Computed values

- the reaction N2H4* → NH2NH* + H* on Ru(0001) precovered with 9.8 CO per nm², 1.02 nm² cell: rev-vdW-DF2 N-H distance in the transition state (breaking bond) 1.39 Å, magnitude of the transition state's imaginary frequency (rigid slab) 1188 cm-1, net Bader charge on the adsorbate in the transition state 0.13 e, zero-point correction to the forward barrier -0.20 eV
- NH(ads) + O(ads) → OH(ads) + N(ads) on Si-terminated HfSi(210) (axes b < c < a): rev-vdW-DF2 N-H distance in the transition state (breaking bond) 1.48 Å, H-O distance in the transition state (forming bond) 1.15 Å, magnitude of the transition state's imaginary frequency (rigid slab) 1056 cm-1, net Bader charge on the adsorbate in the transition state -2.66 e, zero-point correction to the forward barrier -0.12 eV
- loss of one H atom from adsorbed (CH$_3$)$_3$CNH$_2$ to the Mo(110) surface, leaving (CH$_3$)$_3$CNH* and H*, at a CH$_2$CHCHCH$_2$ precoverage of 1.8 per nm², slab area 1.12 × 10⁻¹⁴ cm² per cell: rev-vdW-DF2 (remark: the layer has a lower arrangement that the search missed) N-H distance in the transition state (breaking bond) 1.32 Å, magnitude of the transition state's imaginary frequency (rigid slab) 1266 cm-1, net Bader charge on the adsorbate in the transition state -0.38 e, zero-point correction to the forward barrier -0.19 eV
- the reaction NH2NH* → NH2N* + H* on Rh(100): rev-vdW-DF2 N-H distance in the transition state (breaking bond) 1.39 Å, magnitude of the transition state's imaginary frequency (rigid slab) 1149 cm-1, net Bader charge on the adsorbate in the transition state -0.22 e, zero-point correction to the forward barrier -0.25 eV
- elementary step CNH* → CN* + H* on the Al/Cu-terminated η2-CuAl(001) surface, with cell axes ordered b < c < a: rev-vdW-DF2 N-H distance in the transition state (breaking bond) 1.24 Å, magnitude of the transition state's imaginary frequency (rigid slab) 783 cm-1, net Bader charge on the adsorbate in the transition state -0.90 e, zero-point correction to the forward barrier -0.20 eV
- decomposition of chemisorbed or physisorbed Hf(NH$_3$)I to surface-bound Hf(NH$_2$)I and H on Hf/N-terminated HfN(100): rev-vdW-DF2 (remark: the barrier may be too low, as DFT didn't follow the whole path) N-H distance in the transition state (breaking bond) 1.29 Å, magnitude of the transition state's imaginary frequency (rigid slab) 1204 cm-1, net Bader charge on the adsorbate in the transition state -0.13 e, zero-point correction to the forward barrier -0.19 eV